Within r²SCAN+rVV10, the reaction HfCl4 → HfCl3* + Cl* (dissociative adsorption) on clean Pt(111) (1.07 nm² cell) (remark: its electronic state is in doubt) is found to have a ZPE shift of the forward reaction barrier, from the adsorbed state of -0.01 eV, a difference in zero-point energy between the transition state and the separated reactants of 0.00 eV, a ΔE_ZPE of adsorption, prior to reaction of 0.01 eV and a zero-point vibrational contribution to the energy of reaction, with the separated reactants as the zero of energy and the product as the final state of 0.00 eV.
Within r2SCAN meta-GGA, a Ga atom (bonded to 4 O; 3.81 Å from the defect) at an O vacancy (charge 0; the missing O was bonded to 2 In, 1 Ga and 1 Zn; nearest metals In at 1.8 Å, In at 1.9 Å, Ga at 2.2 Å, Zn at 2.5 Å and Ga at 3.6 Å) in amorphous In-Ga-Zn-O (In:Ga:Zn = 1:3:2) (remark: not checked against measurements; a learned potential made the glass; with the core hole its sign may differ) is found to have an initial-state Ga 1s core-level binding energy shift relative to the Ga average in the defect-free film of 0.04 eV and an initial-state gallium 1s core-electron binding energy minus that of the same atom without the defect of 0.12 eV.
Within transition-state theory on PBE0-D3(BJ), the gas-phase reaction SbBr3 + HF → SbFBr2 + HBr (remark: not checked against measurements; the barrier from the reactants' complex may be much higher) is found to have a log10(k′/s⁻¹), with k′ the pseudo-first-order rate constant at 100 Pa co-reactant and 200 °C of -3.2, a log10(k′/s⁻¹), with k′ the pseudo-first-order rate constant at 100 Pa co-reactant and 300 °C of -2.1 and a log10(k′/s⁻¹), with k′ the pseudo-first-order rate constant at 100 Pa co-reactant and 400 °C of -1.3.
Within HSE06 hybrid DFT, a Si dangling bond (backed by three C) with added F near the interface of Al2O3 on 4H-SiC(0001) (0.9 Å into the 4H-SiC from interface 1, the Si face, (0001), of 4H-SiC against Al2O3) (remark: one site in one model; the site was built around H, so may be tight; a lower structure may be missing; not checked against measurements) is found to have a reaction energy of defect passivation against molecular F2, with the Fermi level half the band gap above the 4H-SiC valence band edge (positive if endothermic, negative if exothermic) of -5.68 eV and a passivation reaction energy (negative if exothermic) from HF, releasing 1/2 H2 (Fermi level at mid-gap of 4H-SiC) of -2.77 eV.
A surface Si atom (bonded to 2 Co and 2 Si, and to F of the adsorbate; level with the adsorbate-free surface's top heavy atom) beside reacted F2 (split into 2 × F (on Si)) on (111)-oriented CoSi2 with a bare surface ending in the atomic planes Si, Co, Si (coverage 0.91 per nm²) was studied in r²SCAN on r²SCAN+rVV10 geometries (remark: other products may be lower), where its initial-state Bader charge of Si (no core hole) equals 1.13 e and its final-state partial charge on Si from Bader analysis, including the charge of the core hole equals 0.36 e.
solid W(C7H7O2)(allyl)(CO)2 (C7H7O2 has SMILES COC([O-])=C1C=CC=C1) (molecular crystal, space group C2/c, 4 formula units per primitive cell, hypothetical packing copied from the Mo analogue) was studied in r²SCAN-D4//rev-vdW-DF2 (remark: the same calculation in rev-vdW-DF2 missed its lab check on differences between like compounds), where its E_sub (no ZPE or thermal corrections) equals 116.4 kJ mol⁻¹, its enthalpy of sublimation at 298 K, estimated as the static sublimation energy minus 2RT equals 111.4 kJ mol⁻¹ and its D4 contribution to ΔE_sub (static) equals 60.2 kJ mol⁻¹.
Within r²SCAN with a full core hole, an O atom (neighbours Zn at 1.92 Å (which has 4 O), Zn at 2.01 Å (4 O), Zn at 2.04 Å (4 O), In at 2.09 Å (6 O)) in non-crystalline In-Zn oxide of metal composition In:Zn = 1:3 (defect-free, quenched sample 3, 1 eV broadening, energy scale calibrated to ZnO's measured peak) (remark: such values missed their lab check; a learned potential made the glass) is found to have an onset energy of the oxygen K-edge NEXAFS spectrum at the 0.25 Mb level of 531.85 eV, an O K-edge XAS centroid (528–548 eV) of 538.67 eV, a X-ray absorption peak energy Ep (O K edge, 1st of 3 peaks) of 534.2 eV, a position of the 2nd of 3 oxygen K-edge absorption peaks of 536.1 eV and an oxygen K-edge NEXAFS peak position (3rd peak out of 3) of 538.5 eV.
the gas-phase oxygen transfer MoO2Br2 + CO → MoOBr2 + CO2 was studied in PW6B95-D3(BJ)//ωB97X-D3(BJ) (remark: the same calculation in ωB97M-V missed its lab check on activation energies), where its enthalpy of activation at 298 K (triplet pathway, from separated reactants) equals 233.5 kJ mol⁻¹.
cation-deficient wurtzite Zn0.67Mg0.33O with 4.17% of cation sites vacant to compensate Y on 8.33% of cation sites (stress-free, one quasi-random Zn26Mg16Y4O48 cell, uniform polarization reversal through the layered hexagonal structure) was studied in r²SCAN+rVV10 (remark: not checked against measurements; includes an atom's hop to another site), where its polarization reversal barrier equals 47.6 meV per formula unit and its energy of the polarization-reversed state with respect to the starting state, for a fixed dopant arrangement equals 1.7 meV per formula unit.
Within GGA-PBEsol, rutile TiO2 ((001) film clamped to the lattice of SnO2, space group I-4, the ideal rutile cell's axes a ≤ b) (remark: not checked against measurements) is found to have a cell length a of 4.769 angstrom, a unit cell parameter b of 4.769 angstrom, a c lattice parameter of 2.891 angstrom and a V per formula unit of 32.87 Å^3.
the gas-phase reaction YCl2(NHtBu) → YCl2 + NHtBu was studied in a collision-limit estimate on PBE0-D3(BJ) (remark: not checked against measurements), where its log10 k∞ (s⁻¹), upper bound, 200 °C equals -23.2, its log10 k∞ (s⁻¹), upper bound, 300 °C equals -15.7 and its log10 k∞ (s⁻¹), upper bound, 400 °C equals -10.5.
Within HSE06 hybrid DFT, a vacancy of O in hexagonal La2O3 (P-3m1) (on the O site with 4 La neighbours at a mean 2.39 Å, net spin 0 μB at charge +2 and 1 μB at charge +1, in a metastable form at charge +1) (remark: such values missed their lab check) is found to have a Franck–Condon energy EFC in final charge state +2, from the ground-state geometry of initial charge state +1 of 1.08 eV, a Huang-Rhys parameter for charge state +2, from the relaxed geometry of charge state +1 of 40, an effective phonon energy ħΩ in charge state +2, along the +2/+1 configuration coordinate of 22 meV, a Franck–Condon energy EFC in final charge state +1, from the ground-state geometry of initial charge state +2 of 1.12 eV, a Huang-Rhys parameter for charge state +1, from the relaxed geometry of charge state +2 of 41 and an effective phonon energy ħΩ in charge state +1, along the +2/+1 configuration coordinate of 22 meV.
Within r²SCAN ΔSCF on r²SCAN+rVV10 geometries, a surface O atom (bonded to H, and to Xe of the adsorbate; accepting an H bond from O, donating an H bond to O; 1.4 Å above the adsorbate-free surface's top heavy atom) beside reacted XeF2 (split into FHOXe (with OH from the slab, with no bond to the surface) and F (on Si)) on (101) surface of α-cristobalite SiO2 with a single-silanol density of 4.9 nm⁻² (coverage 0.61 per nm²) (remark: its lab check passed, but had no case like this; other products may be lower) is found to have an O 1s core-level binding energy (CLBE, from the surface's pre-adsorption vacuum level, aligned to one measured peak) of 537.54 eV, an O 1s CLS relative to the substrate component of -0.43 eV, an O 1s core-level shift excluding final-state screening, relative to the same line of the substrate of 0.13 eV and a relaxation contribution to the O 1s chemical shift with respect to the substrate peak of -0.56 eV.
loss of one H atom from adsorbed HCO to the surface, forming CO* and H*, on Si-terminated MoSi2(112) in the tetragonal phase was studied in RPBE//rev-vdW-DF2, where its Ea from the adsorbed reactant equals 0.85 eV.
Within LAK, intermetallic YPd2In (Fm-3m) (r2SCAN structure) (remark: the lattice has imaginary phonons at 295 K in one or more functionals) is found to have a ⟨vF⟩ of 7.27 ×10⁵ m/s.
the dissociative (e,2e) ionization of gas-phase RuH(PF3)2 to PF3⁺ and neutral RuH(PF3) was studied in PBE0-D3(BJ)//ωB97X-D3(BJ) (remark: not checked against measurements), where its minimum energy thermochemically required for the reaction at 0 K equals 12.89 eV.
Within ωB97M-V//ωB97X-D3(BJ), the fragmentation pathway [HfF2Cl2]⁺ → HfFCl2 + [F]⁺ (gas phase) (remark: not checked against measurements) is found to have an energy change on dissociation at 0 K of 12.74 eV.
Within r²SCAN+rVV10, Sn(NMe2)4 adsorbed on Si(111), with one CH3 on each top Si atom (coverage 0.87 per nm², intact) is found to have a slab deformation energy of 0.00 eV, a molecular deformation energy on adsorption of 0.02 eV, a ΔE_int of the deformed adsorbate and slab of -0.55 eV and an E_ads,nl (nonlocal dispersion part of the adsorption energy) of -0.42 eV.
A15 Nb3Pt (Pm-3n) (r2SCAN structure) was studied in HSE06 hybrid DFT (remark: the lattice has imaginary phonons at 295 K in one or more functionals), where its Sharvin conductance per unit area through the (001) plane equals 0.496 ×10¹⁵ S/m², its Sharvin conductance per unit area through the (110) plane equals 0.513 ×10¹⁵ S/m² and its Sharvin conductance per unit area through the (111) plane equals 0.516 ×10¹⁵ S/m².
Within optB88-vdW//rev-vdW-DF2, the surface dissociation step CH3C(C)CCCH3(ad) → 2 CH3CC(ad) on ruthenium(10-11) (remark: the same calculation in rev-vdW-DF2 missed its lab check) is found to have an Ea from the adsorbed reactant of 0.87 eV.
Within rev-vdW-DF2, loss of one Br atom from adsorbed WBr5 to the surface, forming WBr4* and Br*, on Si-terminated WSi2(112) in the tetragonal phase (remark: this method missed its lab check; the barrier may be too low, as DFT didn't follow the whole path) is found to have an Ea from the adsorbed reactant of 0.11 eV and an energy of the activated complex relative to the reactant in the gas phase of -3.30 eV.
Within LAK on r²SCAN geometries, an O atom (bonded to 2 In and 1 Ga; 3.38 Å from the defect) at an O vacancy holding one H (charge +1; as H on metal; the missing O was bonded to 1 In and 3 Zn; nearest metals Zn at 1.9 Å, Zn at 2.3 Å, In at 2.6 Å, Zn at 2.9 Å and Ga at 3.2 Å) in amorphous InGaZnO4 (cooled at 270 K/ps) (remark: such values missed their lab check; a learned potential made the glass; includes a lasting rearrangement of the glass) is found to have a ¹⁷O quadrupolar coupling constant C_Q of 1.99 MHz.
Within scalar-relativistic r²SCAN, an isolated pair of neutral O and La atoms (lowest electronic state found, positive if the La end is positive) is found to have an electric dipole moment at an internuclear distance of 0.2 Å of 3.02 D, an electric dipole moment at an internuclear distance of 0.25 Å of 2.06 D, an electric dipole moment at an internuclear distance of 0.3 Å of 3.63 D, an electric dipole moment at an internuclear distance of 0.4 Å of -0.48 D, an electric dipole moment at an internuclear distance of 0.45 Å of -0.12 D and an electric dipole moment at an internuclear distance of 0.5 Å of 0.43 D.
CF on Rh(111) was studied in r²SCAN+rVV10//rev-vdW-DF2 (remark: the same calculation in rev-vdW-DF2 missed its lab check; the slab's lower magnetic state isn't used), where its ΔE_form with CH4, HF and H2 gases as the energy reference equals 1.11 eV.
Within rev-vdW-DF2, SiH3SiH2SiH2 dissociation into SiH3SiH2 and SiH2 on the Si-terminated (011) surface of PtSi (lattice axes b < a < c) (remark: this method missed its lab check) is found to have an Ea from the adsorbed reactant of 0.59 eV.
Within ωB97X-D3(BJ), the transition state of the gas-phase reaction Hf(N(CH3)2)3Cp + Si(NH2)4 → Hf(NHSi(NH2)3)(N(CH3)2)2Cp + HN(CH3)2 (singlet path; second reactant: a molecular model of an amino group; surface modeled: silicon nitride) (remark: another of the model's groups binds in the highest saddle, which may lie too low) is found to have a Hf–H Mayer BO (additional inter-reactant bond) of 0.12 and a net Hirshfeld charge on the first reactant moiety of -0.14 e.
An O atom (bonded to 1 Ga and 2 Zn; 1.76 Å from the defect) at interstitial H (charge +1; as a hydroxyl; nearest metals Zn at 2.3 Å, Zn at 2.4 Å, Zn at 2.5 Å, Zn at 2.7 Å and Zn at 3.0 Å) in non-crystalline Ga-Zn oxide of metal composition Ga:Zn = 1:5 was studied in r2SCAN meta-GGA (remark: such values missed their lab check; a learned potential made the glass), where its ¹⁷O quadrupolar coupling constant C_Q equals -3.94 MHz and its electric field gradient asymmetry parameter equals 0.54.
Within r²SCAN+rVV10, an inhibitor layer of pivalic acid (bound by tBuCOOH → C5H9O* + O* + ½ H2) on bare Mo(110) (1.54 nm² cell, 0.7 molecules per nm²) (remark: the first product reacted further) is found to have a vdW surface coverage fraction of 0.25, a maximum opening diameter of 8.7 angstrom and an average layer height above the surface, taken at the molecules' uppermost atoms of 4.8 angstrom.
An Au-on-Al substitution in wurtzite AlN (P63mc) (in its lowest form at each charge) was studied in r2SCAN meta-GGA (remark: not checked against measurements), where its (−/0) level relative to the valence band maximum equals 1.59 eV, its pressure derivative of the (0/-1) level position above the valence-band maximum equals 6 meV/GPa and its d(EC − ET)/dp, 0/-1 level equals 36 meV/GPa.
Within ωB97M-V//ωB97X-D3(BJ), gaseous BCl(AsH3) (name: (arsine)chloroboron) (remark: not checked against measurements) is found to have an anion VDE (rearranged anion structure) of 0.86 eV.
Within r²SCAN ΔSCF on r²SCAN+rVV10 geometries, an O atom (bonded to Mo) of intact adsorbed MoOCl4 on clean Cu(111) (coverage 1.14 per nm²) (remark: not checked against measurements; at best metastable, as a reacted form is lower) is found to have an initial-state term of ΔEB(O 1s) relative to O attached to Mo in MoOCl4 gas, after adding the work function Φ of the adsorbate-free surface of -1.11 eV.
Within RPBE + harmonic transition-state theory on rescaled rev-vdW-DF2 geometries and vibrations, outward diffusion of B at the Al-terminated Al3Ta(110) surface (1.4 B atoms/nm², from its most stable site 2.15 to 5 Å deep to that up to 2.15 Å deep) (remark: not checked against measurements) is found to have a common logarithm of the first-order rate constant (s⁻¹) at 200 °C of -9.9, a common logarithm of the first-order rate constant (s⁻¹) at 300 °C of -5.9 and a common logarithm of the first-order rate constant (s⁻¹) at 400 °C of -3.0.